Calculated properties

Sc-doped wurtzite AlN with Sc on 50% of cation sites, (0001)-oriented film at -1% biaxial strain, single Al24Sc24N48 special quasirandom structure, monodomain by DFT-r2SCAN (remark: not checked against measurements) -> e33 3.05 C/m2, e31 -0.81 C/m2, e15 -0.18 C/m2, effective thin-film piezoelectric coefficient e31,f -3.64 C/m2
wurtzite Al0.67Sc0.33N with Lu on 12.5% of the cation sites, stress-free, one quasi-random Al26Sc16Lu6N48 cell, single domain by DFT-r2SCAN (remark: not checked against measurements) -> e33 2.84 C/m2, e31 -0.77 C/m2, e15 -0.19 C/m2, effective thin-film piezoelectric coefficient e31,f -2.90 C/m2